Simulation summary

Y2PdCu4Ga3 (P-4m2); r2SCAN meta-GGA; mean Y Bader volume: 15.8 Å^3; mean Pd Bader volume: 20.4 Å^3; mean Cu Bader volume: 16.0 Å^3; mean Ga Bader volume: 17.4 Å^3
RaPd(SeO3)2 (C2/c); r2SCAN meta-GGA; avg. Bader charge (Ra): 1.74 e; avg. Bader charge (Pd): 0.92 e; avg. Bader charge (Se): 2.02 e; avg. Bader charge (O): -1.12 e
Ta2CuGa3 (P63/mmc); r2SCAN meta-GGA; unscreened Drude ħω_p: 2.63 eV; lowest of the three principal unscreened plasma energies: 2.31 eV; first (lowest) plasmon energy: 18.14 eV; solar energy absorption of an opaque layer: 46 %; VLT (10 nm film): 19 %; energy width ΔE of the hyperbolic window: 0.00 eV
HfZr3N2 (P-3m1); r2SCAN meta-GGA; magnetic moment at the Hf site: 0.04 Bohr magnetons; magnetic moment at the Zr site: 0.06 Bohr magnetons
RbNa5Be8O11 (P-1); r2SCAN meta-GGA; second-order elastic constant C45: 1.8 GPa; second-order elastic constant C46: -11.4 GPa; second-order elastic constant C56: 3.5 GPa
Cs2CaRuH6 (P-3m1); r2SCAN meta-GGA; hole effective mass in the ab plane: 6.7 m_0; hole eff. mass (c direction): 6.3 m_0
Sr8AsP3Br4 (R-3m); r²SCAN+rVV10; number of 4s electrons per arsenic atom in filled states: 1.8; VBM-referenced center of mass of the occupied As 4s partial DOS: -8.69 eV; number of 4p electrons per arsenic atom in filled states: 5.0; VBM-referenced center of mass of the occupied As 4p partial DOS: -0.54 eV; number of 3p electrons per phosphorus atom in filled states: 5.0; VBM-referenced center of mass of the occupied P 3p partial DOS: -0.62 eV
FeSc2NpO8 (Cmmm); r²SCAN+U; E_hull: 110 meV per atom; theoretical density: 5.80 g/cm3
BPS4 (boron thiophosphate) (P222); r²SCAN+rVV10; avg. Bader charge (B): 1.64 e; avg. Bader charge (P): 1.58 e; avg. Bader charge (S): -0.80 e
GaRhO3 (Cmc21); r²SCAN+rVV10; formation energy from the elements: -1.46 eV/atom
Eu3Zr(PO4)4 (Cm); r2SCAN meta-GGA; μ_0M: 0.75 T; P(E_F): 100 %
Y6Pd5Cu (Cmmm); r2SCAN meta-GGA; ħω_p: 5.35 eV; v_F,rms: 6.18 ×10⁵ m/s; λ × ρ_0: 11.0 ×10⁻¹⁶ Ω m²; min. plasma freq.: 5.22 eV; largest principal plasma frequency: 5.45 eV; ρ × λ (best axis): 10.7 ×10⁻¹⁶ Ω m²
Tl2MnSnSe4 (I-42m); r²SCAN+rVV10 shifted to the HSE06 gap; zero-frequency electronic refractive index: 2.98; electronic part of the relative permittivity (ε_el): 8.86; RI at 589 nm: 3.63; long-wavelength refractive-index anisotropy: 0.183; birefringence (λ = 589 nm): 0.365; E_onset (direct absorption, α = 1/μm): 1.85 eV
δ-strontium metasilicate; r2SCAN meta-GGA; Pugh's ductility index (B/G): 2.04; longitudinal elastic wave velocity (v_l): 5.63 km s⁻¹; S-wave velocity V_S: 3.06 km s⁻¹; average elastic wave velocity v_m: 3.42 km s⁻¹; Debye temperature: 421 K; κ_min: 1.1 W/(m·K)
Li2NiPdCd2In2 (P-4m2); r2SCAN meta-GGA; avg. Bader charge (Li): 0.85 e; avg. Bader charge (Ni): -0.54 e; avg. Bader charge (Pd): -0.89 e; avg. Bader charge (Cd): -0.10 e; avg. Bader charge (In): -0.04 e
HfTiV4 (F-43m); r2SCAN meta-GGA; DOS(E_F): 1.32 per eV per atom